compound & space group & case & functional & remark & result \\
\hline
ZrTiC2 & P-6m2 & - & r2SCAN & doubtful: it includes the strain energy of another functional's geometry & formation energy -0.85 eV per atom \\
Mn2Fe2Ni & Fmm2 & - & LDA & - & density of states at the Fermi level 1.606 states/eV per atom; spin polarisation near the Fermi level 26.70 %; largest spin moment on one atom 2.347 μB \\
Ge2Sb2Te5 & Cm & uniaxial [010] strain of +2.4% & SevenNet-0 (machine-learned potential) & - & energy relative to the unstrained cell 5.159 meV/atom; uniaxial stress, positive in tension 2.056 GPa \\
MgTiO3 & Pm-3m & - & mBJ & doubtful & electron effective mass 0.75 electron masses \\